Simulation summary

We ran PBEsol on Mo3NbTa [R3m, rhombohedral] and found that its room-temperature resistivity is 5.8 uOhm cm.

When Br6KV [C2/m, monoclinic] is calculated with PBEsol, the cell volume per atom is 31.4 Å^3/atom.

When Ag2F2SeSr2Te [P4mm, tetragonal] is calculated with HSE06, the lowest zone-center optical phonon frequency (negative if imaginary) is 49.87 cm⁻¹.

We ran r2SCAN on HfSn3O8 [P2] and found that its mean electronic dielectric constant ε∞ is 4.216 and its long-wavelength refractive index n∞ averaged over polarisation directions is 2.053.

When NbScW4 [F-43m, cubic] is calculated with PBEsol, the D(E) averaged from about 0.2 eV below to about 0.2 eV above EF is 0.397 states/eV per atom, the Hill shear modulus is 94.36 GPa, the aggregate Young's modulus Y (VRH) is 248.8 GPa, the elastic stiffness c11 is 332.1 GPa, the elastic stiffness c12 is 176.8 GPa and the elastic stiffness c44 is 107.5 GPa.

When barium oxide (BaO) [P6_3mc, hexagonal] (lattice fixed to that of PbO) is calculated with DD-RSH-CAM, the calculated lowest direct bandgap is 5.529 eV. Measurements on unstrained BaO (NaCl type, Fm-3m) find a smallest direct gap of 3.98 eV (single crystal, 2 K, direct gap at X point).

When AlBaGaSe4 [P4/nbm, tetragonal] ((001) plane strained biaxially by -0.75%) is calculated with HSE06, the cell volume per atom is 29.0 Å^3/atom.

We ran PBEsol on Al3PdZr2 [R-3m, rhombohedral] and found that its D(E) averaged from about 0.2 eV below to about 0.2 eV above EF is 0.996 states/eV per atom, its Hill shear modulus is 77.38 GPa, its aggregate Young's modulus Y (VRH) is 194.8 GPa, its elastic stiffness c11 is 242.6 GPa, its elastic stiffness c12 is 68.74 GPa and its elastic stiffness c13 is 85.89 GPa.

We ran PBEsol on CaGe4O9 [C2] (-0.5% biaxial strain in the (010) plane) and found that its calculated VBM–CBM gap is 3.24 eV.

When AlCuScZn [F-43m, cubic] is calculated with LDA, the calculated VBM–CBM gap is 0.00 eV.

We ran MACE-MPA-0 (machine-learned potential) on orthorhombic perovskite yttrium indium oxide and found that its Hill shear modulus is 55.90 GPa, its aggregate Young's modulus Y (VRH) is 148.8 GPa, its Voigt-Reuss-Hill Poisson ratio ν_VRH is 0.331, its polycrystalline longitudinal elastic wave velocity vl is 5.963 km s⁻¹, its isotropic aggregate VS is 2.994 km s⁻¹ and its Debye characteristic temperature from elastic data is 420.8 K.

When CZTS (Cu2ZnSnS4) [P-42m, tetragonal] is calculated with mBEEF, the calculated lowest direct bandgap is 0.326 eV.

When VTi2Se6 [R-3] is calculated with r2SCAN+D3(BJ) (remark: without LO-TO splitting), the highest phonon wavenumber at q = 0 (without LO–TO splitting) is 305 cm⁻¹.

When SnSi3O8 [Pmmm] is calculated with PET-OMat-S (machine-learned potential), the lowest zone-center optical phonon frequency (negative if imaginary) is 112.0 cm⁻¹, the average lattice thermal conductivity at 300 K is 12.61 W/(m·K) and the κl,avg (300 K, no isotope scattering) is 12.82 W/(m·K).

When Cs3Pd2RbSe2Te2 [P1, triclinic] is calculated with r2SCAN+rVV10 (remark: doubtful: it includes the strain energy of another functional's geometry), the formation energy from the elements is -1.00 eV atom⁻¹.

When In9MoNb2 [Fmmm, orthorhombic] is calculated with PBEsol, the excess enthalpy over a mechanical mixture of I4/mmm MoIn3 and I4/mmm NbIn3 is 8.113 meV atom⁻¹, the Voigt-Reuss-Hill Poisson ratio ν_VRH is 0.366, the polycrystalline longitudinal elastic wave velocity vl is 4.041 km s⁻¹, the isotropic aggregate VS is 1.857 km s⁻¹ and the Debye characteristic temperature from elastic data is 229.2 K.